* Mg3ZnCd2S3Se3 [P31m]: SevenNet-0 (machine-learned potential) B0 49 GPa
* SnSi2 [P3m1], neutral Sn vacancy defect (VSn) (site 2 of 4), supercell size: 36 atoms, chemical potential limit: Sn-rich: PET-OMat-S (machine-learned potential) ΔEf 2.28 eV
* Sn2Ge2Se2STe [Pm]: rSCAN computed VBM–CBM gap 0.64 eV
* InGaSe2 [R3m], sheet, 2 layers: PBEsol (remark: doubtful) IP 5.77 eV
* Fe4AsP [P4mm]: MACE-MPA-0 (machine-learned potential) (remark: not the ground state) formation enthalpy -0.19 eV/atom
* Sn3SiO8 [Cmmm], neutral H at an interstitial site (H_{i}), supercell size: 24 atoms: PBEsol computed maximum gap around the Fermi energy 1.311 eV, computed HOMO-LUMO gap 0.000 eV
* tetragonal BaTiO3 [P4mm], neutral Ba vacancy, 40-atom cell, from the pure elements: PW91 (remark: doubtful: it includes the strain energy of another functional's geometry) ΔEf 8.94 eV
* Ga3AsP2O12 [C2]: r2SCAN CBM effective mass 0.56 m0
* MgPb [Pmma], (100) surface, 16.0 Å film: PBE+D3(BJ) (remark: doubtful: the cells may differ in a second way, such as a distortion that only some of them made, so their differences needn't come from the stated change) electronic DOS in a window of about ±0.2 eV centered on the Fermi energy 0.378 states/eV per atom
* lakargiite (CaZrO3), (100) face, thickness t = 11.6 Å: LDA IP 6.22 eV
* Ni, slab cut parallel to the (111) plane, ≈10 Å thick, Ni → Ag substitution at the outermost Ni sites: PBE computed VBM–CBM gap 0.00 eV
* NbMoS2Se2 [P-6m2], neutral Mo vacancy defect (VMo), supercell size: 24 atoms: GFN1-xTB (tight binding) electronic DOS in a window of about ±0.4 eV centered on the Fermi energy 0.828 states/eV per atom
* BaRu2P2 [I4/mmm]: PBEsol cell volume per atom 19.3 Å³ per atom
* MoTe2, Sb replacing Te (SbTe) in a sheet, with 7.14% antimony: PBE (remark: doubtful: the moment doesn't fit the electron count, so bands are partly filled on this k-mesh) computed maximum gap around the Fermi energy 1.013 eV, computed HOMO-LUMO gap 0.000 eV
* NaAsF6 [Fm-3m], (001) face, thickness t = 12.1 Å: PET-MAD-S 1.6 (machine-learned potential) E_surf 0.15 J/m²
* Mg2Ge2As3P [C2]: LAK (remark: doubtful: it includes the strain energy of another functional's geometry) formation enthalpy -0.36 eV/atom